DFT results

InBP2 (R3m), (11-20) surface, 5.4 Å film by PBEsol → E_vac − E_CBM 4.11 eV
Ba2LaNbO6 (010) surface (C2/m, no. 12), 6.1 Å slab by PBEsol → ionization potential (IP) 4.66 eV
ordered PtGe0.5Si0.5 (P21/m, no. 11) by LDA (remark: doubtful: it includes the strain energy of another functional's geometry) → formation enthalpy -0.61 eV/atom
N3Ti2Zr (Immm, no. 71) by PBE → D(E) averaged from about 0.2 eV below to about 0.2 eV above EF 0.430 states/eV per atom, isotropic shear modulus μ (Hill approximation) 161.1 GPa, Young's modulus (Voigt–Reuss–Hill average) 399.9 GPa, νH 0.241, polycrystalline longitudinal sound velocity 8.858 km/s, transverse wave speed cT in a polycrystalline solid 5.172 km/s
lithium hexafluorostannate (Li2SnF6) (P-31m, no. 162), (10-10) slab, 8.7 Å slab by HSE06 → ionization potential (IP) 10.58 eV
N3Sc2Y (Immm, no. 71) by PBE → isotropic shear modulus μ (Hill approximation) 136.7 GPa, Young's modulus (Voigt–Reuss–Hill average) 327.9 GPa, νH 0.199, polycrystalline longitudinal sound velocity 8.662 km/s, transverse wave speed cT in a polycrystalline solid 5.308 km/s, elastic-constant Debye temperature TD 749.8 K
KIn4 (I4/mmm), (100) surface, 7.4 Å film by MACE-MPA-0 (machine-learned potential) → surface energy 0.38 J/m^2
L12 ScPt3 (Pm-3m), Li substituting for Pt, 16.7% Li by PBE (remark: doubtful) → D(E) averaged from about 0.4 eV below to about 0.4 eV above EF 0.317 states/eV per atom